## Pb4Sn2S3Se3 [C2/m]
HSE results
calculated E$_g$ (direct): 0.401 eV

## orthorhombic ordered AlP$_{0.25}$As$_{0.75}$ [Pmm2], -4.5% strain along the [001] axis, no transverse cell relaxation
SOGGA11-X results
calculated E$_g$ (direct): 3.503 eV

## triclinic ordered PtI$_{0.5}$Br$_{1.5}$ [P1], -3% isotropic strain within the (001) plane
DD-RSH-CAM results
calculated E$_g$ (direct): 3.023 eV

## monoclinic LaYO$_3$ [P2$_1$/m]
evGW0@r2SCAN results
calculated E$_g$ (direct): 4.078 eV

## tetragonal Ag$_2$CdSnTe$_4$ [I$\bar{4}$2m]
r2SCAN0 results
calculated E$_g$ (direct): 1.366 eV

## ScYO3 [R-3], on the lattice of ScInO3
GW (G0W0 from r2SCAN) results
calculated E$_g$ (direct): 6.760 eV

## cubic TiRuAl$_2$ [F$\bar{4}$3m]
QSGW results
calculated E$_g$ (direct): 0.810 eV

## monoclinic CaBiS$_2$Br [C2/m], +2% isotropic strain within the (010) plane
GW (G0W0 from PBE) results
calculated E$_g$ (direct): 3.278 eV

## Ge7STe6 [R-3m]
HSE results
calculated E$_g$ (direct): 0.428 eV

## hexagonal YSH [P6$_3$/mmc]
HSE results
calculated E$_g$ (direct): 2.860 eV

## trigonal MgSnTe$_2$ [P3m1]
SCAN results
calculated E$_g$ (direct): 1.639 eV

## trigonal TiPt$_2$S$_3$Se$_3$ [P3m1], -4.5% (0001) biaxial strain, out-of-plane dimension fixed
HSE06+D3(BJ) results
remark: doubtful
calculated E$_g$ (direct): 0.850 eV

## rhombohedral Al$_2$B$_5$N$_6$P [R3m], +1.5% isotropic strain within the (0001) plane
optB88-vdW results
remark: doubtful: the gap is so narrow that the bands may be crossed or inverted
calculated E$_g$ (direct): 1.502 eV

## rhombohedral KNa$_2$BiBr$_6$ [R3], +1.6% (0001) biaxial strain, out-of-plane dimension fixed
HSE results
calculated E$_g$ (direct): 4.538 eV
strain energy per atom: 1.854 meV/atom
average in-plane normal stress (+ tensile, − compressive): 0.514 GPa

## CuBiS2 [Pnma], at 4.5 GPa
TASK results
calculated E$_g$ (direct): 1.228 eV
measured: CuBiS2 (Pnma) at ambient pressure: band gap = 1.65 eV

## rhombohedral In$_2$GaAl$_2$N$_5$ [R3m], +2% strain along the [1$\bar{1}$00] axis, no transverse cell relaxation
HSE results
calculated E$_g$ (direct): 1.851 eV